Simulation summary

tetragonal Ca2Ir4GaSi3 (space group P-4m2) | DFT (PBEsol) | incompressibility 162 GPa
cubic MoCr4Mg (space group F-43m) | DFT (PBEsol) | DOS near EF (about ±0.2 eV) 0.458 states/eV per atom | arithmetic mean of the Voigt and Reuss shear moduli 97.45 GPa | Young's modulus E in the Hill approximation 254.1 GPa | elastic stiffness constant C11 329.4 GPa | elastic stiffness constant C12 158.7 GPa | elastic stiffness constant C44 106.5 GPa
rhombohedral Pd4Ag (space group R-3m), +1% axial strain in the [11-20] direction | DFT (PBEsol) (remark: doubtful: the average over energy may be far from the value at the Fermi level itself, and can even change the other way) | DOS near EF (about ±0.2 eV) 1.646 states/eV per atom
orthorhombic Ti5TaFe6 (space group Immm) | DFT (PBEsol) | magnetization M 0.0 μB/atom
trigonal Ta3Co7RuAl (space group P3m1) | PET-OMat-S (machine-learned potential) (remark: without LO-TO splitting) | highest Γ-point phonon frequency 369 cm⁻¹
tetragonal AgCo3CuAl3 (space group P4mm) | MACE-MPA-0 (machine-learned potential) | elastic stiffness constant C44 82.78 GPa | Hill-averaged Poisson ratio 0.398
VRu4Ge3 (space group I4/mmm) | DFT (LDA) | cell volume per atom 13 Å³ per atom
tetragonal Li2TlNbO4 (space group I-42m) | SevenNet-l3i5 (machine-learned potential) | arithmetic mean of the Voigt and Reuss shear moduli 13.95 GPa | Young's modulus E in the Hill approximation 37.86 GPa | elastic stiffness constant C11 75.40 GPa | elastic stiffness constant C12 43.62 GPa | elastic stiffness constant C13 30.11 GPa | elastic stiffness constant C33 52.11 GPa
hexagonal Nb4GaC2P (space group P-6m2) | MACE-MPA-0 (machine-learned potential) | wavenumber of the lowest-lying optical phonon at the Brillouin zone centre (negative if imaginary) 90.00 cm⁻¹
trigonal KInBiH (space group P3m1) | r2SCAN+rVV10 | mass density 5.331 g/cm^3 | mean nearest-neighbor separation 2.334 Å | unit cell dimension a 4.684 Å | c-axis length 5.964 Å | average distance from the K site to its 3 nearest neighbors 2.770 Å
monoclinic ZrW2NbC4 (space group C2/m) | vdW-DF2 (remark: doubtful: the cells may differ in a second way, such as a distortion that only some of them made, so their differences needn't come from the stated change) | ΔEf -0.3 eV/atom
InGa5P6 (space group Pmm2) | DFT (LDA) (remark: doubtful: it includes the strain energy of another functional's geometry) | ΔEf -0.4 eV/atom
monoclinic GeSi13 (space group Cm), -1.6% axial strain in the [010] direction | DFT (r2SCAN) | cell volume per atom 20 Å³ per atom
Lu9ZnGa2 (space group Cmmm) | DFT (PBEsol) | ΔEf -0.2 eV/atom
YGa3 (space group Pm-3m) | DFT (LDA) | cell volume per atom 18 Å³ per atom
orthorhombic Y2Ni2In (space group Immm) | DFT (PBEsol) | DOS near EF (about ±0.2 eV) 0.735 states/eV per atom
orthorhombic La2SbS (space group Imma) | DFT (r2SCAN) | ΔEf -1.9 eV/atom
cubic Pd3Cd (space group Pm-3m) | BEEF-vdW | cell volume per atom 17 Å³ per atom
tetragonal AgSc2AsSe2 (space group I-4m2) | DFT (r2SCAN) | incompressibility 54 GPa
orthorhombic IrIn2 (space group Fddd), -3% biaxial strain parallel to (001) | hybrid DFT (HSE06) | calculated band gap 0.0 eV
VCo4Ga3 (space group Cmcm), at 10 GPa | DFT (PBEsol) | DOS near EF (about ±0.4 eV) 0.743 states/eV per atom | spin polarization around the Fermi energy 27.84 % | maximum local spin moment 0.515 Bohr magnetons
rhombohedral Ga2AlB2P5 (space group R3m), R3m configuration, 14% heteroatomic pairs | hybrid DFT (HSE06) | calculated band gap 1.5 eV
monoclinic Sc2TaC2 (space group C2/c), -2% biaxial strain parallel to (001) | DFT (PBEsol) | calculated band gap 0.0 eV
hexagonal HfS2 (space group P-6m2) | rev-vdW-DF2 | median energy of optical transitions 4.396 eV
wurtzite BeO, -3.6% axial strain along [1-100] at fixed cross-section | hybrid DFT (HSE06) | calculated band gap 9.9 eV [experiment: unstrained BeO (bromellite, P63mc): band gap = 10.2 eV]
rhombohedral SnSi8C (space group R3m), -0.8% axial strain in the [11-20] direction | PET-OMat-S (machine-learned potential) | strain energy Es 0.493 meV/atom | longitudinal stress in uniaxial tension (+) or compression (−) -0.932 GPa
rhombohedral CIN (space group R3m), 4 GPa | DFT (LDA) | calculated band gap 3.3 eV
monoclinic RuAgCu2 (space group P2/m) | DFT (r2SCAN) | shortest Cu–X distance (X in the first shell) 2.545 Å | distance from copper to the furthest atom in its first coordination sphere 2.775 Å
trigonal Mn5S6 (space group P-31c) | OFR2 (remark: not the ground state) | magnetization M 1.2 μB/atom
hexagonal ZrTiGe (space group P-62m), 5 GPa | DFT (r2SCAN) | relative volume change -3.633 %
C4H9NSe3 (space group P212121) | HSE06+D3 | calculated band gap 1.8 eV
orthorhombic Au5Al (space group Pmmn) | DFT (PBEsol) | incompressibility 162 GPa